Relaxed structures from a DFT study of the etch step (*Si)SiF3 + Cl(g) → *Si• + SiClF3(g) (Cl• breaking the last Si-Si back bond; once the site has reacted with 2 F2) on Si(111), with one F on each top Si atom

They can include metastable forms and reference structures, such as a clean host or a free molecule. Learned potentials proposed many of the starting structures, and made any amorphous part.

A slab (ClF13H9Si54, net moment 1 μB), relaxed in r2SCAN+rVV10 with the first 27 atoms held:
77
Lattice="11.531 0 0 -5.7655 9.9861 0 0 0 27.5" pbc="T T F"
H 1.922 1.11 6
H 5.765 1.11 6
H 9.609 1.11 6
H 0 4.438 6
H 3.844 4.438 6
H 7.687 4.438 6
H -1.922 7.767 6
H 1.922 7.767 6
H 5.766 7.767 6
Si 1.922 1.11 7.495
Si 5.765 1.11 7.495
Si 9.609 1.11 7.495
Si 0 4.438 7.495
Si 3.844 4.438 7.495
Si 7.687 4.438 7.495
Si -1.922 7.767 7.495
Si 1.922 7.767 7.495
Si 5.766 7.767 7.495
Si 0 0 8.28
Si 3.844 0 8.28
Si 7.687 0 8.28
Si -1.922 3.329 8.28
Si 1.922 3.329 8.28
Si 5.766 3.329 8.28
Si -3.844 6.657 8.28
Si 0 6.657 8.28
Si 3.844 6.657 8.28
Si 0.014 0.012 10.626
Si 9.613 3.312 10.62
Si -0.066 6.689 10.575
Si 3.838 6.657 10.635
Si 7.663 6.662 10.613
Si 1.94 9.974 10.628
Si 3.871 0.061 10.659
Si 1.952 3.336 10.653
Si 5.766 3.325 10.658
Si 1.837 5.602 11.306
Si 0.015 2.232 11.418
Si 7.695 2.205 11.418
Si -1.954 5.538 11.357
Si -3.814 8.889 11.364
Si 0.012 8.871 11.403
Si 3.87 8.871 11.417
Si 5.763 5.545 11.455
Si 3.875 2.259 11.602
F 2.655 4.113 13.649
Si 1.691 5.433 13.622
Si -2.057 5.49 13.683
Si 0.138 8.611 13.734
Si -3.724 8.892 13.69
Si 7.692 2.106 13.768
Si 0.013 2.183 13.772
Si 5.894 5.654 13.828
Si 3.925 8.8 13.771
Si 3.982 2.021 14.059
Si 9.639 1.037 14.529
Si -0.195 4.406 14.52
F 4.469 5.294 14.516
Si 2.096 7.536 14.536
Si -1.882 7.681 14.485
Si 5.937 7.857 14.529
Si 5.908 0.795 14.561
Si 1.918 1.041 14.557
Si 7.656 4.318 14.564
F 1.67 0.883 16.132
F 9.632 1.055 16.128
Si 4.04 3.229 16.096
F 7.961 4.367 16.131
F -0.216 4.47 16.115
F 2.064 7.57 16.131
F -1.907 7.695 16.084
F 5.927 7.899 16.129
F 6.102 0.744 16.153
F 2.833 4.227 16.303
F 5.404 3.925 16.474
F 3.854 2.072 17.149
Cl 4.015 3.89 19.564
